## bare Co(0001) slab, surface Co atom (bonded to 9 Co, and to O of the adsorbate; 0.1 Å above the adsorbate-free surface's top heavy atom; one of 9 alike) beside reacted O3 (split into 3 × O (on Co)), surface coverage 1.19 nm⁻²
PBEsol ΔSCF on r2SCAN+rVV10 geometries results
remark: its calibration, in a metal, may not carry over; other products may be lower; about the mean of a spin-split line
Co 2p3/2 core-electron binding energy (CEBE) from E$_{F}$ on a scale anchored to one measured line: 778.37 eV